DFT results

r²SCAN predicts that TiCuSn in P63mc has a vibrational Helmholtz free energy at 50 K of 29 meV/atom, a vibrational Helmholtz free energy at 100 K of 25 meV/atom, a vibrational Helmholtz free energy at 200 K of 6 meV/atom, a vibrational Helmholtz free energy at 298 K of -25 meV/atom, a vibrational Helmholtz free energy at 600 K of -162 meV/atom and a vibrational Helmholtz free energy at 1000 K of -402 meV/atom.

r2SCAN+rVV10 gives SrGa2Se2S2 in #66 a strontium phonon band centre of 102 1/cm, a gallium phonon band centre of 182 1/cm, a selenium phonon band centre of 148 1/cm and a sulfur phonon band centre of 243 1/cm.